DFT results

1. α-cristobalite SiO2(101) with 4.9 single silanols per nm², C atom (in C16H42N4Zr; bonded to 3 H and C; one of 8 alike) of reacted Zr(NEt2)4 (turned into C16H42N4Zr (with H2 from the slab, on O)), coverage 0.61 per nm²: r2SCAN ΔSCF on r2SCAN+rVV10 geometries (remark: not checked against measurements; other products may be lower) core-level C 1s binding-energy shift (relative to C bonded to 3 H and C in gaseous Zr(NEt2)4) 0.76 eV, initial-state part of the C 1s shift (relative to C bonded to 3 H and C in gaseous Zr(NEt2)4) 1.23 eV, final-state (screening) part of the C 1s shift (relative to C bonded to 3 H and C in gaseous Zr(NEt2)4) -0.47 eV